Simulation summary

Compound & Space group & System & Theory & Remark & Result & measured \\
\hline
AsOCl & P4/nmm, tetragonal & - & SevenNet-0+D3(BJ) (machine-learned potential) & - & lowest zone-centre optic mode frequency (negative when imaginary) -91.11 cm-1 & - \\
CdAlAsS & R3m & - & PBEsol & without LO-TO splitting & highest Γ-point phonon frequency 408 cm-1 & - \\
YSc₂InN₄ & R3m, rhombohedral & - & PBEsol & - & bulk modulus B0 192 GPa & - \\
ScAu₄Al & F4̄3m, cubic & - & PBEsol & - & bulk modulus B0 138 GPa & - \\
CoAlSi & F-43m & - & HSE06 & doubtful: it includes the strain energy of another functional's geometry & formation energy per atom -0.22 eV per atom & - \\
HfN & P6₃/mmc, hexagonal & - & rVV10 & - & formation energy per atom -1.75 eV per atom & HfN (B1, Fm-3m): formation enthalpy -1.91 eV/atom (298 K) \\
Pd4Ge & P2/m & - & revTPSS & - & computed energy gap 0.00 eV & - \\
ordered TiW₀.₅Mo₀.₅SSe₃ & Pmm2, orthorhombic & -1% biaxial strain parallel to (010) & HSE06+D3(BJ) & - & V/N 18.7 Å3/atom & - \\
SrAlSi & P4/nmm, tetragonal & - & PBEsol & - & formation energy per atom -0.34 eV per atom & - \\
RbCsMgBrCl₃ & I4mm, tetragonal & +1% biaxial strain parallel to (001) & r²SCAN & - & lowest zone-centre optic mode frequency (negative when imaginary) 48.17 cm-1 & - \\
BaAgCuAs₂ & I4̄m2, tetragonal & - & PBEsol & - & density of electronic states g(E) within roughly 0.2 eV on either side of the Fermi level 0.421 states/eV per atom; orientationally averaged unscreened plasma frequency 3.192 eV; Drude plasma frequency for light polarized in the basal plane 3.200 eV; Drude plasma frequency for light polarized along c 3.174 eV; ⟨ρλ⟩ (orientational average) 22.96 10⁻¹⁶ Ω m²; in-plane ρ0 × λ (⊥ c) 23.81 10⁻¹⁶ Ω m² & - \\
ordered In₀.₂Al₀.₈P₀.₈As₀.₂ & R3m, rhombohedral & +1% uniaxial deformation along [11̄00] & r²SCAN & - & total (electronic + ionic) dielectric constant 10.2 & - \\
TlRhF6 & R-3 & - & WC & doubtful & directional harmonic mean hole mass ⟨1/mh*⟩⁻¹ 5.710 mₑ & - \\
Cs4TlBr5 & I4 & - & LDA & - & V/N 40.1 Å3/atom & - \\
LiMgHgAs & F4̄3m, cubic & - & PET-OMat-S (machine-learned potential) & - & polycrystalline P-wave velocity 3.149 km/s; transverse wave speed cT in a polycrystalline solid 1.369 km/s; θD from elastic constants 170.6 K & - \\
MgCuO₂ & Cmme, orthorhombic & +1.5% uniaxial deformation along [010] & PBEsol+U & - & density of electronic states g(E) within roughly 0.2 eV on either side of the Fermi level 0.252 states/eV per atom & - \\